Computed values

| Formula | Symmetry | Functional | Remark | Zone-center LO phonon frequency [cm⁻¹] | experiment |
|---|---|---|---|---|---|
| anatase O2Ti | - | B3LYP | the highest of several in any direction | 862 | - |
| layered CoLiO2 | No. 166 | HSE06+D3 | the highest of several in any direction | 758 | - |
| scheelite-type SrMoO4 | I41/a | PBE+U | the highest of several in any direction | 886 | - |
| cubic BaO3Zr | - | PBE+D3 | the highest of several | 682 | - |
| monteponite (CdO) | - | BEEF-vdW | the same as its TO mode, since it is a metal in this method | 228 | zone-centre LO phonon = 65.5 meV |
| ClO3Rb | No. 160 | HSE06 | the highest of several in any direction | 1071 | - |
| Al2MgO4 spinel | No. 227 | r2SCAN+D4 | the highest of several | 861 | - |
| YVO4 | I41/amd | PBEsol | the highest of several in any direction | 952 | - |
| 1T-S2Zr | - | r2SCAN+D3 | the highest of several in any direction | 351 | - |
| chalcopyrite AgGaS2 | - | r2SCAN0 | the highest of several in any direction | 408 | - |
| Cs2AgBiBr6 | Fm-3m | PBE | the highest of several | 161 | - |
| delafossite CuGaO2 | - | RPBE | the highest of several in any direction | 683 | - |
| zincochromite (Cr2O4Zn) | - | PBE | the highest of several | 643 | - |
| perovskite F3KMg | No. 221 | r2SCAN+D3 | the highest of several | 579 | - |
| rocksalt TeYb | - | vdW-DF3-opt2 | the same as its TO mode, since it is a metal in this method | 121 | zone-centre LO phonon = 145 cm⁻¹ (IR) |
| NdO4V | No. 141 | r2SCAN | the highest of several in any direction | 956 | - |